{"compound": "LiSrZrNbO6", "space_group": "F-43m", "method": "SevenNet-l3i5 (machine-learned potential)", "lowest optical phonon at the zone centre (negative if imaginary) [cm⁻¹]": -206.2}